ordered CdSe<sub>0.5</sub>S<sub>0.5</sub> [P-4m2], +2% uniaxial strain along [100] by PBE+D3(BJ) => average electron effective mass 0.09 m_e
antimony oxybromide, 2D sheet by revPBE => average in-plane Young's modulus Y<sub>2D</sub> 50.82 N/m
RuWCN [P3m1] by MS2 => D(E) averaged from about 0.2 eV below to about 0.2 eV above E<sub>F</sub> 0.455 states/eV per atom
KLaSn<sub>2</sub>O<sub>6</sub> [I-42m], -2.25% biaxial strain in the (001) plane by MACE-MPA-0 (machine-learned potential) => energy relative to the unstrained structure 11.19 meV per atom, average in-plane stress (tensile positive) -6.094 GPa
GeSi7 [P-4m2], -1% biaxial strain in the (001) plane by revPBE => minimum optical phonon frequency ω<sub>min</sub> at the Γ point (imaginary modes negative) 102.0 cm⁻¹
Zr4Ge3Sn [P3m1], +2.4% biaxial strain in the (0001) plane, other dimensions held by r2SCAN meta-GGA => D(E) averaged from about 0.2 eV below to about 0.2 eV above E<sub>F</sub> 0.575 states/eV per atom
ordered W<sub>0.5</sub>Mo<sub>0.5</sub>S<sub>2</sub> [P-6m2], +3.6% shear strain between [1-100] and [0001] by GFN1-xTB (tight binding) (remark: doubtful: it relaxed to a cell whose proportions differ from the given one's by over 8%) => average electron effective mass 0.85 m_e
NaCrTeS<sub>4</sub> [P2/m], -1.5% uniaxial strain along [010] by SevenNet-0 (machine-learned potential) => cell volume per atom 23.5 Å^3/atom
Heusler Co<sub>2</sub>FeGe by SevenNet-l3i5 (machine-learned potential) => cell volume per atom 11.8 Å^3/atom
ordered Zr<sub>0.5</sub>Ti<sub>0.5</sub>O<sub>2</sub> [P2/c], +1% biaxial strain in the (010) plane by MACE-MPA-0 (machine-learned potential) => cell volume per atom 13.5 Å^3/atom
NbMoCSi [P3m1] by MACE-MPA-0 (machine-learned potential) (remark: without LO-TO splitting) => highest Γ-point phonon frequency 445 cm⁻¹
PbHgTe<sub>2</sub> [R3m] by PBE+D3(BJ) (remark: doubtful: the gap is so narrow that the bands may be inverted) => average electron effective mass 0.25 m_e
Fe<sub>4</sub>C [P-43m] by GGA-PBE => spin polarization near the Fermi level -61.83 %, largest local magnetic moment (spin contribution) 2.139 μ_B
Hg3STe2 [P3m1] by MS2 => calculated E<sub>g</sub> 0.00 eV
Bi<sub>3</sub>SbTe<sub>6</sub>, 2D sheet, +2% uniaxial strain along a shortest lattice vector, other dimensions held by r2SCAN meta-GGA => mean distance to the closest neighbouring atom 3.066 Å, distance between the outermost atomic planes 7.444 Å, smallest first-neighbour distance of tellurium 2.943 Å, longest Te–neighbour distance in the first coordination sphere 3.312 Å
Na2MgSe2 [Ibam] by LAK => average electron effective mass 0.25 m_e